Task: estimate the r2SCAN result for magnesium cobaltite (Fd-3m, No. 227).
Answer: net spin moment 0.00 μ_B/atom

Task: estimate the r2SCAN result for Co2Fe3Se13 (C2/c).
Answer: largest atomic magnetic moment 0.61 Bohr magnetons, magnetic polarization J 0.03 T, abs((N_↑ − N_↓)/(N_↑ + N_↓)) at EF 76 % and magnetic energy difference ΔE = E_other − EFM (lowest-energy other order) 10 meV per magnetic atom

Q: What does r2SCAN give for the (001) facet of W3MoAl4B4 (Pmm2, No. 25)?
A: The γ_surf is 2.06 J m⁻².

Q: What does r2SCAN give for the (21-30) surface of ReB2-type WB2 (P63/mmc)?
A: The work function is 4.42 eV.

Task: estimate the r2SCAN result for LiSrCuSiS4 (Pc, No. 7).
Answer: electronic dielectric constant 4.97, lowest optical phonon frequency at Γ 45 cm^-1 and highest zone-centre phonon wavenumber with the longitudinal-optical (LO) correction 564 cm^-1

Q: What does r2SCAN give for the (100) facet of Sc2ZrS5 (C2/m, No. 12)?
A: The ionisation energy is 6.42 eV.

Q: What does r2SCAN give for Ga4OSe4 (P-3m1, No. 164)?
A: The enthalpy of formation is -0.90 eV atom⁻¹.

Q: What does Boltzmann equation in r²SCAN give for ZnGaON (P3m1, No. 156) (temperature: 300)?
A: The κl,avg at T = 300 K (r²SCAN) is 70.1 W/mK, the lowest directional κL at 300 K (r2SCAN, phonon BTE) is 61.24 W/mK, the max/min LTC anisotropy at 300 K (DFT-r2SCAN + BTE) is 1.22, the average frequency-normalised phonon linewidth at 300 K (Boltzmann transport, r2SCAN) is 0.70 % and the ratio of coherence conductivity κc to total lattice thermal conductivity κL at 300 K (BTE with the r2SCAN functional) is 0.00 %.

Q: What does r2SCAN give for the (113) surface of Mg4Zr13O30 (P1)?
A: The γ_surf is 1.15 J m⁻².

Task: estimate the Boltzmann equation in PET-OMat, on a structure that the potential relaxed and DFT didn't result for FeAlO4H2 (Pm, No. 6) (temperature: 300, grain: 20).
Answer: Tr(κL)/3 at 300 K (BTE, ML interatomic potential) 12.77 W/mK, maximum directional lattice thermal conductivity κ_lat at T = 300 K (BTE with MLIP force constants) 15.97 W/mK, lowest principal lattice thermal conductivity (LTC) at 300 K from a phonon BTE calculation with a machine learning potential (MLP) 10.49 W/mK, ratio of κL along the most conductive direction to that along the least conductive at 300 K (Boltzmann transport, ML interatomic potential) 1.52, MLIP-BTE average κ_lat at 300 K with no isotope scattering 12.89 W/mK and average phonon linewidth-to-frequency ratio at 300 K from the Boltzmann transport equation with a machine-learned interatomic potential 1.24 %

Task: estimate the HSE06 result for LuNbO4 (I41/amd).
Answer: electronic dielectric constant 3.65, lowest optical phonon frequency at Γ 71 cm^-1 and highest zone-centre phonon wavenumber with the longitudinal-optical (LO) correction 933 cm^-1

Q: What does G0W0@r²SCAN give for K3BaBi4O12 (Im-3m, No. 229) (start: r²SCAN)?
A: The quasiparticle renormalization factor Z at EF from G₀W₀ on top of r²SCAN is 0.66, the G0W0 band narrowing at the Fermi level (r2SCAN starting point) is -30 % and the G0W0 occupied bandwidth (r2SCAN starting point) is 14.01 eV.